Compound	Symmetry	Case	Method	Result
Rh₂Zr	No. 194	-	DFT (PBEsol)	frequency of the lowest Γ-point optical mode (negative values denote imaginary frequencies) 76.43 1/cm; phonon-induced electrical resistivity parallel to the basal plane at room temperature 36.15 μΩ·cm; c-axis ρe-ph at room temperature 17.81 μΩ·cm; e-ph coupling constant 0.292; electron mean free path at room temperature 6.923 nm
AgTi	No. 123	-	DFT-LDA	frequency of the lowest Γ-point optical mode (negative values denote imaginary frequencies) 169.6 1/cm
ZrCrAu8	P4/m	on the lattice of ZrTiAu8	DFT (r2SCAN)	frequency of the lowest Γ-point optical mode (negative values denote imaginary frequencies) 52.78 1/cm
Mg2NiN2	C2/m	+1.5% biaxial strain in the (001) plane	PET-MAD-S 1.6 (machine-learned potential)	frequency of the lowest Γ-point optical mode (negative values denote imaginary frequencies) 134.0 1/cm
AgCNS	No. 58	-	hybrid DFT (HSE06)	frequency of the lowest Γ-point optical mode (negative values denote imaginary frequencies) 17.43 1/cm
Br₄InNa₂Tl	No. 10	-	DFT (r2SCAN)	frequency of the lowest Γ-point optical mode (negative values denote imaginary frequencies) 27.71 1/cm; mean electronic dielectric constant ε∞ 3.760; directionally averaged long-wavelength refractive index 1.939
InSbSe₂Te	No. 8	in the unit cell of SbGaSe₂Te	r²SCAN+D3(BJ)	frequency of the lowest Γ-point optical mode (negative values denote imaginary frequencies) 39.34 1/cm
Cu₂GeMgO₄	No. 82	-	DFT (PBEsol)	frequency of the lowest Γ-point optical mode (negative values denote imaginary frequencies) -77.88 1/cm
KLaO₆Ti₂	No. 12	uniaxially strained by +2% along [010], zero transverse strain	DFT (PBEsol)	frequency of the lowest Γ-point optical mode (negative values denote imaginary frequencies) 32.72 1/cm; mean electronic dielectric constant ε∞ 3.735; directionally averaged long-wavelength refractive index 1.933
CdSe₂Te₂Zn₃	No. 160	uniaxial [11-20] strain of +2.25%	Stillinger-Weber (force field)	frequency of the lowest Γ-point optical mode (negative values denote imaginary frequencies) 43.98 1/cm
Au₂Nb₃	No. 139	-	DFT (PBEsol)	frequency of the lowest Γ-point optical mode (negative values denote imaginary frequencies) 98.18 1/cm
Ga2AsBi	I-42d	on the lattice of Al2AsBi	DFT (PBEsol)	frequency of the lowest Γ-point optical mode (negative values denote imaginary frequencies) 43.42 1/cm
Cd₂MgTe₄Zn	No. 38	-	PET-OMat-S (machine-learned potential)	frequency of the lowest Γ-point optical mode (negative values denote imaginary frequencies) 29.20 1/cm; mean phonon thermal conductivity κph at a temperature of 300 K 4.552 W/m-K; mean κ_lat of the monoisotopic crystal at room temperature 4.638 W/m-K
Br₃Ca₃P	No. 221	-	PET-MAD-S 1.6 (machine-learned potential)	frequency of the lowest Γ-point optical mode (negative values denote imaginary frequencies) 44.85 1/cm; mean phonon thermal conductivity κph at a temperature of 300 K 2.449 W/m-K; mean κ_lat of the monoisotopic crystal at room temperature 2.477 W/m-K
Pt2Mo-type Ni₂V	-	uniaxial [001] strain of +3%	DFT (PBEsol)	frequency of the lowest Γ-point optical mode (negative values denote imaginary frequencies) 197.2 1/cm
O₆Sc₂Sr₃	No. 139	+2.4% biaxial strain parallel to (001)	DFT (PBEsol)	frequency of the lowest Γ-point optical mode (negative values denote imaginary frequencies) 39.35 1/cm; mean electronic dielectric constant ε∞ 4.071; directionally averaged long-wavelength refractive index 2.018; optical anisotropy Δn (ne − no) -0.005
hR24-tungsten triboride	No. 166	-	DFT (PBEsol)	frequency of the lowest Γ-point optical mode (negative values denote imaginary frequencies) 191.8 1/cm
Br₂Cl₂In₂Pb	No. 12	-	rVV10	frequency of the lowest Γ-point optical mode (negative values denote imaginary frequencies) 23.25 1/cm
D022 tantalum trialuminide	-	shear strain of +0.75% between the [100] and [001] directions	PET-OMAD-S (machine-learned potential)	frequency of the lowest Γ-point optical mode (negative values denote imaginary frequencies) 169.6 1/cm
Ca₂GaO₆Sb	No. 12	-	hybrid DFT (HSE06)	frequency of the lowest Γ-point optical mode (negative values denote imaginary frequencies) 87.52 1/cm
1T-palladium ditelluride	-	uniaxial [11-20] strain of +1%	DFT (r2SCAN)	frequency of the lowest Γ-point optical mode (negative values denote imaginary frequencies) 73.23 1/cm
Cd₃HgS₂Se₂	No. 160	shear strain of +2.25% between the [0001] and [11-20] directions	DFT (PBEsol)	frequency of the lowest Γ-point optical mode (negative values denote imaginary frequencies) 21.04 1/cm
AgTiZr₂	No. 131	-	EAM (force field)	frequency of the lowest Γ-point optical mode (negative values denote imaginary frequencies) 37.96 1/cm
CNb₂Zn	No. 194	-1% biaxial strain parallel to (10-10)	hybrid DFT (HSE06)	frequency of the lowest Γ-point optical mode (negative values denote imaginary frequencies) 71.40 1/cm
AgAu₂Zn	No. 123	under 6 GPa pressure	PET-OMat-S (machine-learned potential)	frequency of the lowest Γ-point optical mode (negative values denote imaginary frequencies) 65.84 1/cm
MgNZr₃	No. 47	-	MACE-MPA-0 (machine-learned potential)	frequency of the lowest Γ-point optical mode (negative values denote imaginary frequencies) 99.54 1/cm
Ca₄OS₃	No. 31	shear strain of +3.6% between the [100] and [010] directions	PET-MAD-S 1.6 (machine-learned potential)	frequency of the lowest Γ-point optical mode (negative values denote imaginary frequencies) 46.59 1/cm
HgLi₂S₂Se₂Si	No. 5	-	hybrid DFT (HSE06)	frequency of the lowest Γ-point optical mode (negative values denote imaginary frequencies) 51.05 1/cm
infinite-layer SrCuO2	P4/mmm	-1.6% biaxial strain in the (001) plane	optPBE-vdW	frequency of the lowest Γ-point optical mode (negative values denote imaginary frequencies) 144.1 1/cm
Cd₅S₃Te₂	No. 160	-	DFT (PBEsol)	frequency of the lowest Γ-point optical mode (negative values denote imaginary frequencies) 21.45 1/cm; mean phonon thermal conductivity κph at a temperature of 300 K 3.076 W/m-K; lattice contribution to the thermal conductivity normal to the c axis at room temperature 3.576 W/m-K; mean κ_lat of the monoisotopic crystal at room temperature 3.125 W/m-K
Ba₂O₅Tl₂	No. 46	-1.2% biaxial strain parallel to (001)	DFT (r2SCAN)	frequency of the lowest Γ-point optical mode (negative values denote imaginary frequencies) -245.5 1/cm
CdRhNiSn	F-43m	-	hybrid DFT (HSE06)	frequency of the lowest Γ-point optical mode (negative values denote imaginary frequencies) 112.0 1/cm